Computed values

## amorphous ZrO2 between TiN(001) electrodes with 5.2 more O per nm², Zr atom (bonded to 7 O at 2.02 to 2.43 Å; 3.3 Å into the amorphous ZrO2 from the electrode's outer plane) in a stack
r2SCAN ΔSCF results
remark: atoms' shifts narrowly missed their lab check; one small model of the interface; a final state screened by an electron from the metal, up to 1 eV under the poorly screened one; the oxide's binding energies are probably too high
difference of the Zr 3d binding energy from that of gaseous ZrF4 (the solid's counted from the Fermi level, and the gas's from the vacuum level): -8.99 eV

## amorphous ZrO2 layer contacted on both sides by Pt(111), Zr atom (bonded to 5 O at 2.04 to 2.15 Å and 2 Pt at 2.83 to 3.41 Å; 2.5 Å into the amorphous ZrO2 from the electrode's outer plane) in a stack
LAK ΔSCF on r2SCAN geometries results
remark: atoms' shifts narrowly missed their lab check; one small model of the interface; the oxide's binding energies are probably too high
difference of the Zr 3d binding energy from that of gaseous ZrF4 (the solid's counted from the Fermi level, and the gas's from the vacuum level): -10.09 eV